{"compound": "ReTe2", "space_group": "P-1", "system": "elements: metals", "method": "r²SCAN+rVV10", "remark": "another defect is cheaper", "lowest E_f (antisite pair) [eV]": 5.94}
{"compound": "Ga13Tb4", "space_group": "Cmmm", "method": "r²SCAN", "lowest E_f (antisite pair) [eV]": 0.23}
{"compound": "AlPdBaNaS4", "space_group": "I-4", "system": "elements: metals", "method": "HSE", "lowest E_f (antisite pair) [eV]": 1.13}
{"compound": "AgThAsO", "space_group": "R-3m", "method": "r²SCAN", "lowest E_f (antisite pair) [eV]": 3.14}
{"compound": "ErPd3Ge2", "space_group": "C2/m", "method": "r²SCAN", "lowest E_f (antisite pair) [eV]": 1.64}
{"compound": "Cu2SiTe3", "space_group": "Cc", "system": "elements: metals", "method": "r²SCAN", "remark": "another defect is cheaper", "lowest E_f (antisite pair) [eV]": 1.28}
{"compound": "Ni5Lu", "space_group": "P6/mmm", "system": "elements: metals", "method": "r²SCAN", "remark": "another defect is cheaper", "lowest E_f (antisite pair) [eV]": 4.14}
{"compound": "Sr3GeN3", "space_group": "R-3", "method": "r²SCAN", "lowest E_f (antisite pair) [eV]": 3.67}
{"compound": "NiPr3Te", "space_group": "P21/m", "method": "r²SCAN+rVV10", "remark": "another defect is cheaper", "lowest E_f (antisite pair) [eV]": 1.63}
{"compound": "KCo2Al9", "space_group": "P6/mmm", "system": "elements: metals", "method": "GGA-PBEsol", "lowest E_f (antisite pair) [eV]": 3.36}
{"compound": "Al3Os2", "space_group": "I4/mmm", "method": "r²SCAN", "lowest E_f (antisite pair) [eV]": 2.06}
{"compound": "W3TeSe5", "space_group": "P-62m", "method": "r²SCAN+rVV10", "lowest E_f (antisite pair) [eV]": 8.01}
{"compound": "Pt2Fe4Y", "space_group": "P42/mnm", "system": "elements: metals", "method": "r²SCAN", "lowest E_f (antisite pair) [eV]": 0.96}
{"compound": "AuCa2Sb", "space_group": "Fm-3m", "system": "elements: metals", "method": "r²SCAN", "lowest E_f (antisite pair) [eV]": 1.16}
{"compound": "MgThSbN", "space_group": "R-3m", "method": "r²SCAN", "remark": "another defect is cheaper", "lowest E_f (antisite pair) [eV]": 4.89}
{"compound": "Al2Bi2Ba3O3", "space_group": "R32", "system": "elements: metals", "method": "r²SCAN", "lowest E_f (antisite pair) [eV]": 3.59}
{"compound": "YIrSi", "space_group": "P213", "system": "elements: metals", "method": "r²SCAN", "lowest E_f (antisite pair) [eV]": 2.77}
{"compound": "AlFe2B2 MAB phase", "system": "elements: metals", "method": "r²SCAN", "lowest E_f (antisite pair) [eV]": 1.98}
{"compound": "ordered AgAlSe0.5S1.5", "space_group": "C2", "method": "HSE", "lowest E_f (antisite pair) [eV]": 1.94}
{"compound": "Zr6Mg2N9", "space_group": "C2/m", "system": "elements: metals", "method": "r²SCAN", "lowest E_f (antisite pair) [eV]": 0.29}
{"compound": "MgSrSi", "space_group": "P4/nmm", "system": "elements: metals", "method": "r²SCAN", "lowest E_f (antisite pair) [eV]": 2.51}
{"compound": "FeNiGa", "space_group": "F-43m", "system": "elements: metals", "method": "r²SCAN", "lowest E_f (antisite pair) [eV]": 0.97}
{"compound": "Al2SrC2", "space_group": "Pnma", "method": "r²SCAN", "lowest E_f (antisite pair) [eV]": 4.14}
{"compound": "Zr3AsN3", "space_group": "C2/m", "system": "elements: metals", "method": "r²SCAN", "remark": "another defect is cheaper", "lowest E_f (antisite pair) [eV]": 8.09}
{"compound": "FeZrP", "space_group": "Pnma", "method": "r²SCAN", "lowest E_f (antisite pair) [eV]": 3.13}
{"compound": "inverse spinel Fe2NiO4", "space_group": "Imma", "system": "elements: metals", "method": "r²SCAN", "lowest E_f (antisite pair) [eV]": 0.04}
{"compound": "CuIn2AsS2", "space_group": "I-4m2", "method": "r²SCAN", "lowest E_f (antisite pair) [eV]": 0.44}
{"compound": "TiTe4", "space_group": "P4/mcc", "method": "r²SCAN+rVV10", "lowest E_f (antisite pair) [eV]": 3.58}
{"compound": "double perovskite UZnSr2O6", "system": "elements: metals", "method": "r²SCAN", "lowest E_f (antisite pair) [eV]": 1.93}
{"compound": "MoTeSe", "space_group": "P63mc", "system": "elements: metals", "method": "r²SCAN+rVV10", "lowest E_f (antisite pair) [eV]": 6.61}
{"compound": "Mn2Pt5Ga", "space_group": "Pbam", "method": "r²SCAN", "lowest E_f (antisite pair) [eV]": 0.57}
{"compound": "skutterudite Sn3Ir2Te3", "space_group": "R-3", "system": "elements: metals", "method": "r²SCAN+rVV10", "lowest E_f (antisite pair) [eV]": 1.04}